tetragonal FeNi(001)/tetragonal AlInP2(001) [zincblende (100)] interface / r2SCAN+rVV10 with HSE06 band edges (remark: this method failed a lab check: a barrier's change between two metals on one substrate) / n-type Schottky barrier 1.05 eV / p-type Schottky barrier 1.14 eV
α-MoB(001)/hexagonal Cr2AlC(0001) / r2SCAN+rVV10 / work of separation 5.73 J m⁻² / minimum distance across the interface d_min 2.02 Å / junction contact potential -0.0576 eV
tetragonal SnO2(100)/tetragonal AlGaAs2(100) [zincblende (110)] / r2SCAN+rVV10 / work of separation 1.62 J m⁻² / minimum distance across the interface d_min 1.74 Å / dipole-induced potential shift at the interface 0.477 eV
Pn-3m SiC2N4(111) on P-3m1 BaMg2Bi2(0001) / r2SCAN+rVV10 with HSE06 band edges / band offset VBM(SiC2N4) − VBM(BaMg2Bi2) -2.76 eV / band offset CBM(SiC2N4) − CBM(BaMg2Bi2) 2.23 eV
fcc Rh(100)/cubic LaN(100) / r2SCAN+rVV10 / minimum distance across the interface d_min 2.14 Å / dipole-induced potential shift at the interface 2.50 eV
GaAs/In0.5Al0.5As0.3125P0.6875 interface on a (110) GaAs substrate / HSE06+SOC / band offset CBM(In0.5Al0.5As0.3125P0.6875) − CBM(GaAs) 0.100 eV / band offset VBM(GaAs) − VBM(In0.5Al0.5As0.3125P0.6875) 0.475 eV / calculated energy gap of GaAs 1.30 eV / calculated energy gap of In0.5Al0.5As0.3125P0.6875 1.88 eV
Ru(0001) on YTaO4(010) / r2SCAN+rVV10 / interface spacing 2.09 Å
Sb(0001) on ZnO(11−20) / r2SCAN+rVV10 / interface spacing 2.34 Å
LiGeTe2 [P-1] / r²SCAN / net spin moment 0.00 μB per atom
monolayer GaTe on MoSi2(110) / r2SCAN+rVV10 / unrelaxed work of adhesion 0.787 J m⁻² / interface distance d 2.79 Å / contact work function 4.15 eV / sheet-induced vacuum level shift -0.196 eV
AlSc on Al2O3 / r²SCAN (remark: a learned potential made the glass) / vacuum WF of the gate electrode with the dielectric removed 3.09 eV / unrelaxed W_sep 2.85 J m⁻²
marcasite-type CuSe2(010)/cubic InP(110) / r2SCAN+rVV10 / minimum distance across the interface d_min 2.25 Å / dipole-induced potential shift at the interface 0.352 eV
trigonal CaO2H2(0001)/hexagonal ZnO(0001)B, fit 3 / r2SCAN+rVV10 / work of separation 1.24 J m⁻² / minimum distance across the interface d_min 1.00 Å / dipole-induced potential shift at the interface -1.64 eV
perovskite YScO3(100)/orthorhombic YFeO3(100) / r2SCAN+rVV10 / work of separation 3.15 J m⁻² / minimum distance across the interface d_min 2.03 Å / dipole-induced potential shift at the interface -0.310 eV
cubic La(111)/cubic TaN(100) / r2SCAN+rVV10 / work of separation 2.56 J m⁻² / minimum distance across the interface d_min 2.33 Å / junction contact potential 0.312 eV
face-centered cubic Ag(110)/orthorhombic Sb2Se3(100) interface / r2SCAN+rVV10 with HSE06 band edges (remark: this method failed a lab check: a barrier's change between two metals on one substrate) / n-type Schottky barrier 0.219 eV / p-type Schottky barrier 1.12 eV
Pm-3n W(110) on Ia-3 Lu2O3(110) / r2SCAN+rVV10 (remark: this method failed a lab check: work of separation) / work of separation 2.45 J m⁻²
P6/mmm SrPd5(0001) on Fm-3m CaF2(110) / r2SCAN+rVV10 with HSE06 band edges (remark: this method failed a lab check: a barrier's change between two metals on one substrate) / n-type Schottky barrier 3.18 eV / p-type Schottky barrier 6.31 eV
trigonal Ge2Sb2Te5(0001)/cubic CdS(111)A / r2SCAN+rVV10 / work of separation 0.378 J m⁻² / minimum distance across the interface d_min 3.18 Å / dipole-induced potential shift at the interface -0.445 eV
Pt(111) on Ti-ended PbTiO3(100) (tetragonal perovskite structure) / r2SCAN+rVV10 with HSE06 band edges / n-type Schottky barrier 1.52 eV
InAlAs (In fraction 0.1875)/AlAsP (P fraction 0.25) interface on a (110) AlAs substrate / HSE06+SOC / band offset CBM(AlAs0.75P0.25) − CBM(In0.1875Al0.8125As) -0.126 eV / band offset VBM(In0.1875Al0.8125As) − VBM(AlAs0.75P0.25) 0.281 eV / calculated energy gap of In0.1875Al0.8125As 1.82 eV / calculated energy gap of AlAs0.75P0.25 1.97 eV
zinc beryllium sulfide (Zn4BeS5) [I-4m2] / HSE / calculated minimum direct band gap 3.76 eV
SrZr0.25Ge0.75O3/Sr0.5Pb0.5TiO3 interface on a (001) Sr0.5Pb0.5TiO3 substrate / a dielectric-dependent hybrid+SOC / band offset VBM(SrZr0.25Ge0.75O3) − VBM(Sr0.5Pb0.5TiO3) -1.05 eV / calculated energy gap of SrZr0.25Ge0.75O3 4.64 eV / calculated energy gap of Sr0.5Pb0.5TiO3 2.56 eV
orthorhombic HfTe5(010)/triclinic Bi4O7(010) / r2SCAN+rVV10 (remark: this method failed a lab check: work of separation) / work of separation 0.243 J m⁻²
chalcopyrite ZnSnP2 [I-42d] / an optimally tuned hybrid with spin-orbit coupling / calculated band gap E_g 1.62 eV [lab value: band gap = 1.45 eV (298 K)]
rock-salt MgO(100) on tetragonal CdZnTe2(100) [zincblende (110)], fit 2 / r2SCAN+rVV10 with HSE06 band edges / band offset VBM(MgO) − VBM(CdZnTe2) -1.05 eV / band offset CBM(MgO) − CBM(CdZnTe2) 4.11 eV
Fe12GaSi3 [R-3m], (11-23) surface / r²SCAN / surface energy γ 2.15 J m⁻²
Fm-3m NaBr(100) on Fm-3m GeTe(100) / r2SCAN+rVV10 with HSE06 band edges / band offset VBM(NaBr) − VBM(GeTe) -2.95 eV / band offset CBM(NaBr) − CBM(GeTe) 2.10 eV
cubic AlAs(110) on monoclinic In6S7(100) / r2SCAN+rVV10 with HSE06 band edges / band offset VBM(AlAs) − VBM(In6S7) -0.816 eV / band offset CBM(AlAs) − CBM(In6S7) 0.459 eV
fcc Cu(100)/hexagonal Sc2O2S(0001) / r2SCAN+rVV10 / minimum distance across the interface d_min 2.02 Å / dipole-induced potential shift at the interface 0.836 eV
monoclinic Bi2Se3O10(100) on cubic BeS(100) / r2SCAN+rVV10 with HSE06 band edges / band offset VBM(Bi2Se3O10) − VBM(BeS) -2.16 eV / band offset CBM(Bi2Se3O10) − CBM(BeS) -1.55 eV
rhombohedral CrGeTe3(0001) on hexagonal WSe2(0001) / r2SCAN+rVV10 with HSE06 band edges / band offset VBM(CrGeTe3) − VBM(WSe2) 0.0705 eV